Calculated properties

N in place of one Ni atom 3.8 Å below the Si-terminated NiSi2(111) surface (N relaxes off the site) was studied in rev-vdW-DF2 (remark: this method missed its lab check on pure metals; a whole plane shifted sideways, so it may depend on the slab's size), where its N-for-Ni substitutional energy with μ(N) = E(NH3, gas) − (3/2)E(H2, gas) and μ(Ni) = E(FM bulk Ni) per atom equals 2.98 eV. Within transition-state theory on optB88-vdW//r2SCAN+rVV10, the reaction AlMe2(OiPr) → AlMe(OiPr)* + Me* (AlMe2(OiPr) = isopropoxodimethylaluminium) at a full inhibitor layer of butanethiol (bound by BuSH → C4H9S* + ½ H2; 5.7 per nm²) on clean Ru(0001) (1.57 nm² cell, gas at 10 Pa) (remark: not checked against measurements; an unconfirmed saddle; the inhibitors move aside, over an unknown barrier; the product can fall back, so it assumes a further step that takes 1 s; with estimated vibrations) is found to have a log10 of the net rate per site in s⁻¹ at 150 °C, ignoring competing reactions of -34.5, a log10 of the net rate per site in s⁻¹ at 250 °C, ignoring competing reactions of -30.9 and a log10 of the net rate per site in s⁻¹ at 350 °C, ignoring competing reactions of -28.4. Within hybrid DFT (HSE06), Ga_Hf point defect close to the interface of amorphous HfO2 on amorphous InGaZn4O7 (3.8 Å into the amorphous HfO2 from interface 1, at a site bonded to 7 O) (remark: one site in one model; a metastable level; includes a wider rearrangement of the stack; not converged with the cell's size; its depth differs with its charge; this method missed its lab check) is found to have a (+1/0) charge transition level above the VBM of amorphous InGaZn4O7 of 2.05 eV, a trap depth below the conduction band of amorphous InGaZn4O7, +1/0 transition of 0.43 eV, a (+1/0) charge transition level above the VBM of amorphous HfO2 of 1.86 eV, a trap depth below the conduction band of amorphous HfO2, +1/0 transition of 3.69 eV, a (0/-1) charge transition level above the VBM of amorphous InGaZn4O7 of 1.19 eV and a trap depth below the conduction band of amorphous InGaZn4O7, 0/-1 transition of 1.28 eV. The reaction Ru(tmm)(CO)3 → Ru(tmm)(CO)2* + CO (Ru(tmm)(CO)3 = tricarbonyl(trimethylenemethane)ruthenium) at a full inhibitor layer of (dimethylamino)trimethylsilane (bound by SiMe3(NMe2) + H* → SiC3H9* + C2H7N; 3.4 per nm²), less one molecule per cell, on non-crystalline TiO2 with 4.1 surface OH groups per square nanometer (1.46 nm² cell) was studied in r2SCAN+rVV10 (remark: not checked against measurements; one patch of a glass that a learned potential made), where its ETS relative to the separated reactants equals 1.11 eV, its transition-state energy relative to the adsorbed state equals 1.71 eV, its inhibitor-induced shift in transition-state energy (inhibited minus uninhibited surface, each at its best site) equals 0.13 eV, its energy change of reaction from isolated reactants to adsorbed products equals 0.64 eV and its E(separated products) − E(separated reactants) equals 0.88 eV. gaseous RhOCl (name: chlorooxorhodium) was studied in ωB97X-D3(BJ), where its energy of zero-point vibrations equals 0.095 eV. Within rev-vdW-DF2, HF adsorbed on the Al/Co-terminated CoAl(110) surface is found to have a change in zero-point vibrational energy (ZPVE) upon adsorption of 0.02 eV, a net atoms-in-molecules (AIM) charge of the adsorbate of -0.12 e, a ΔΦ (after minus before adsorption) at one adsorbate per 0.91 nm² of 0.68 eV and a highest harmonic vibrational frequency of the adsorbate of 3407 cm^-1. Within B3LYP-D4/C-PCM, the intermediate in the aqueous cleavage of the B-O bond of B(OH)2-OSi(OH)3 (a cluster model of borosilicate glass) by F⁻ with NH4⁺ (3 further explicit waters, etchant at 1 mol/L, its parts already together, associative path; at this point: adduct) is found to have a B-O bond distance (bond to the leaving group) of 1.446 Å, a d(B–F) of the new bond of 1.472 Å and an angle θ between the newly formed bond and the bond to the leaving group (LG) of 107 deg. Within CCSD(T)//ωB97X-D3(BJ), the gas-phase dissociative ionization e⁻ + BMe(OtBu) → B(OtBu)⁺ (as loosely held pieces) + CH3 + 2 e⁻ (remark: not checked against measurements) is found to have a thermochemical threshold at 0 K of 10.53 eV. Within ωB97M-V//ωB97X-D3(BJ), gaseous HfMe (name: methylhafnium) (remark: not checked against measurements; spin-contaminated) is found to have a VIE of 6.43 eV and an adiabatic IP of 6.37 eV. An H atom (neighbours Zn at 1.76 Å (which has 3 O), In at 1.85 Å (5 O); nearest O at 2.54 and 2.71 Å) at an O vacancy holding two H (charge +2; as one H on metal and a hydroxyl; the missing O was bonded to 3 In and 1 Zn; nearest metals Zn at 2.1 Å, In at 2.1 Å, In at 2.2 Å, In at 2.7 Å and Zn at 2.8 Å) in amorphous indium zinc oxide with an atomic In:Zn ratio of 1:3 was studied in LAK on r2SCAN geometries (remark: such values missed their lab check, which had only other elements; a learned potential made the glass), where its ²H QCC (C_Q) equals 0.053 MHz and its η (EFG) equals 0.48. Bis(ethylcyclopentadienyl)ruthenium adsorbed on a full inhibitor layer of acetylacetone (enol) (bound by Hacac → C5H7O2* + H*; 0.7 per nm²) on amorphous SiO2 with 4.1 OH per nm² (1.45 nm² cell) was studied in HSE06-D3(BJ)//r2SCAN+rVV10 (remark: not checked against measurements; one patch of a glass that a learned potential made; the slab has a lower form), where its energy of molecular adsorption, with negative values meaning bound equals -1.15 eV. A surface Mg atom (bonded to 5 O, and to N of the adsorbate; 0.1 Å above the adsorbate-free surface's top heavy atom; one of 3 alike) beside intact adsorbed Zr(NEtMe)4 on pristine MgO (100) facet (coverage 0.71 per nm²) was studied in HSE06 ΔSCF on r2SCAN+rVV10 geometries (remark: its lab check passed, but had no case like this), where its binding energy offset of the magnesium 2p3/2 photoemission peak from the substrate's own peak equals 0.49 eV. Within transition-state theory on r2SCAN+rVV10 (no better than guessing on published processes), the initial uptake of RuO4 after the inhibitor trimethylamine (100 Pa; a layer with a one-molecule gap in each cell wherever it stays) on bare Ru(0001) vs. methylated a-SiO2 as a SiOCH model (2.8 nm⁻² Si-CH3, 1.4 nm⁻² OH) (precursor at 10 Pa) (remark: this method missed its lab check on sticking probabilities; first steps on ideal surfaces, not a film's selectivity; one patch of a glass that a learned potential made; the slab may have a lower form; this approach missed its lab check on selectivity; uptake on Ru(0001) may be too high; uptake on SiOCH may be too low) is found to have a log10[uptake rate on Ru(0001) / uptake rate on SiOCH] at 150 °C of 13.2, a log10[uptake rate on Ru(0001) / uptake rate on SiOCH] at 250 °C of 11.5 and a log10[uptake rate on Ru(0001) / uptake rate on SiOCH] at 350 °C of 10.2. gaseous RuOBr4⁻ (doublet, anion of: tetrabromooxoruthenium) was studied in ωB97X-D3(BJ), where its energy of zero-point vibrations equals 0.190 eV, its lowest harmonic wavenumber ν̃_min equals 47 cm^-1 and its highest harmonic frequency equals 1069 cm^-1. Within r2SCAN-D4//PBE0-D3(BJ), the gas-phase reaction TiCp2Cl2 + NH3 → TiCpCl2(NH2) + CpH (remark: not checked against measurements) is found to have an enthalpy of reaction at 298 K of 30.6 kJ mol⁻¹. gaseous C7H9 (SMILES C[CH]C1=CC=CC1) was studied in ωB97M-V//ωB97X-D3(BJ) (remark: not checked against measurements), where its adiabatic electron affinity equals 0.49 eV. A free-standing 1.17 nm thick (001) film of MoSi2 (space group I4/mmm) (9 atomic layers, both faces Si-terminated and cut 1.29 Å above the next Mo layer, with 9.7 Cl atoms/nm² adsorbed in an ordered layer on the top face, 300 K, current along [010]) was studied in DFT (r2SCAN) (remark: not checked against measurements; the adsorbed atoms are so close that they probably repel and overlap), where its ballistic Landauer conductance per unit width at μ − EF = -0.2 eV equals 6.01 G₀/nm, its ballistic Landauer conductance per unit width at μ − EF = -0.1 eV equals 5.37 G₀/nm, its ballistic Landauer conductance per unit width at μ − EF = +0.1 eV equals 5.22 G₀/nm and its ballistic Landauer conductance per unit width at μ − EF = +0.2 eV equals 5.29 G₀/nm. CdAgSb (space group F-43m, cubic) was studied in RPBE + Boltzmann transport with electron-phonon scattering (remark: the same calculation in r2SCAN missed its lab check; without dispersion, so weakly bound layers or chains may lie too far apart), where its ρph(295 K) equals 40.5 μΩ-cm and its EMFP at 295 K (ρλ product / phonon-limited resistivity) equals 4.15 nm. Within r2SCAN+rVV10, an undercoordinated O with one Al neighbor near the interface of amorphous Al2O3 on monolayer WSe2 (1.0 Å into the amorphous Al2O3 from interface 2, Fermi level at the VBM of monolayer WSe2, against H2 molecules) (remark: one site in one model; a nearby site is lower; a lower state of another sort isn't counted; the defect moves or rebonds away from this site; not checked against measurements) is found to have a defect formation energy from the H-passivated site, charge state -1 of 2.21 eV. Within DFT (r2SCAN), interstitial C at the metastable form of the coincidence interface of Al-terminated θ-CuAl2(001) with N-terminated WC-type TaN(0001) (one solute atom per 1.08 nm², matched at 3:15 surface cells, rotated by 15°, TaN strained by 0.1% and -3.7%) (remark: this method missed its lab check; an idealized interface, with no sites tried inside the TaN; the clean interface may be only metastable; a lower structure may exist; the fracture surfaces are metastable; a lower, rearranged form isn't counted; the conductor would break within itself first) is found to have a solute-induced change in the work of separation per solute atom in the Rice-Wang model, solute on the CuAl2 side after fracture (negative = embrittling) of -0.23 eV and a change in ideal work of separation per unit area on solute segregation, solute remaining on the CuAl2 surface of -0.03 J/m^2. Within RPBE//rev-vdW-DF2, the reaction Co(tmeda)Cl* → Co(tmeda)* + Cl* on Co/Si-terminated CoSi(100) (tmeda: tetramethylethylenediamine) is found to have an activation energy (Ea) relative to the adsorbed reactant state of 0.33 eV. CC(O)CHC(C)O* → CHC(C)O* + CCO* on Rh(211) precovered with 5.6 O atoms/nm² (1.07 nm² cell) was studied in rev-vdW-DF2 (remark: this method missed its lab check on clean surfaces' barriers; the layer rearranges into a higher form than its reference, and a lower one may exist; the search may have missed a lower arrangement of the layer), where its activation energy (Ea) relative to the adsorbed reactant state equals 0.94 eV, its reverse activation energy relative to the separately adsorbed products equals 1.13 eV and its transition-state energy relative to that on the clean surface, both referenced to the gas phase equals 1.09 eV. an O vacancy near the interface of amorphous Al2O3 on amorphous InGaZn4O7 (6.4 Å into the amorphous InGaZn4O7 from interface 1, total charge +2, reaction: H in the O vacancy + H on a nearby anion → the vacancy + H2) was studied in HSE06 + transition-state theory with a kT/h prefactor (remark: one path at one site in one model; not checked against measurements), where its decadic logarithm of the forward rate constant in 1/s, corrected for zero-point energy, at 125 °C equals -1.3 and its decadic logarithm of the forward rate constant in 1/s, corrected for zero-point energy, at 400 °C equals 4.7. The (10-12) surface plane of VSi2 (space group P6_222, hexagonal) (outer planes as cut: VSi/Si/Si2/Si at depths of 0.0/0.4/0.8/1.3 Å) was studied in optB88-vdW//rev-vdW-DF2 (remark: not checked against measurements), where its surface energy (at mid-range chemical potentials) equals 2.46 J/m^2. the gas-phase dissociation GeH2(iPr)⁺ → GeH(iPr)⁺ + H was studied in ωB97M-V//ωB97X-D3(BJ) (remark: not checked against measurements), where its 0 K dissociation energy equals 3.24 eV. the gas-phase dissociative ionization e⁻ + IrCp(PMe3) → IrCp⁺ + PMe3 + 2 e⁻ was studied in ωB97M-V//ωB97X-D3(BJ) (remark: not checked against measurements), where its thermochemical threshold at 0 K equals 9.25 eV. Within transition-state theory on ωB97M-V//r2SCAN+rVV10 with a CCSD(T) cluster correction, the reaction Cl* + H* → HCl(g) (recombinative desorption; both atoms leave one Ge atom) with both atoms from the first of two neighbouring top atoms that aren't dimerised (GeH-Cl and GeH-H) on Ge(001)-(2×1):H surface, apart from the reacting sites (2.56 nm² cell) (remark: r2SCAN+rVV10 missed its lab check on barriers) is found to have a log10 k (k in s⁻¹) at 300 °C of -4.8, a log10 k (k in s⁻¹) at 400 °C of -2.0 and a log10 k (k in s⁻¹) at 500 °C of 0.0. Within PBE0-D3(BJ)/SMD//B3LYP-D4, aqueous Ga-N scission with Cl⁻ as the etching species (Ga(OH)2(H2O)-NHGa(OH)2(H2O) cluster for GaN) (3 further explicit waters, etchant at 1 mol/L, an alternative to the lowest path found, direct path with no adduct) (remark: this method missed its lab check; the metal has fewer neighbors than in many solids, so may react far more easily than its film; the metal may hold too few waters; ωB97M-V's barriers on metals are below measured ones; forms with a further bridge, which can be much lower, were left out) is found to have a Gibbs free energy barrier at 25 °C (largest rise from the reactants or any preceding minimum) of 57.3 kJ mol⁻¹. An O atom (of a hydroxyl; neighbours Zn at 1.95 Å (which has 4 O), Zn at 2.07 Å (4 O), In at 2.35 Å (6 O); H at 0.969 Å; 0.97 Å from the defect) at interstitial H (charge +1; as a hydroxyl; nearest metals Zn at 2.4 Å, Zn at 2.5 Å, In at 2.7 Å, Ga at 3.5 Å and In at 3.6 Å) in a-InGaZnO4 at a low density of 5.24 g/cm³ was studied in LAK with a full core hole on r2SCAN geometries (remark: such values missed their lab check; a learned potential made the glass), where its O K-edge XANES onset shift (same atom, with defect minus without) equals 1.68 eV and its O K-edge XAS centroid shift vs. the same atom in the defect-free structure equals 0.53 eV. Within ωB97M-V//ωB97X-D3(BJ), the gas-phase dissociation BMe3(OH2)⁺ → BMe2(OH2)⁺ + CH3 (remark: not checked against measurements) is found to have a 0 K dissociation energy of 0.17 eV. Within r2SCAN ΔSCF, an O atom (bonded to 1 Ti at 1.80 Å and 2 Al at 1.88 to 1.96 Å; 1.9 Å into the amorphous Al2O3 from the electrode's outer plane) in a stack of amorphous Al2O3 between TiN(001) electrodes with 5.2 more O per nm² (remark: atoms' shifts narrowly missed their lab check; one small model of the interface; the stack has a lower, rebuilt form; the shift's zero is unsure by a few tenths of an eV) is found to have an O 1s binding energy shift relative to the average in amorphous Al2O3 at 3 to 5.5 Å from the metal of -0.79 eV. the gas-phase reaction CdEt2 → CdHEt + C2H4 was studied in PBE0-D3(BJ) (remark: not checked against measurements), where its enthalpy of reaction at 298 K equals 102.3 kJ mol⁻¹ and its ΔS(298 K, 1 bar) for the reaction equals 139 J/(mol K).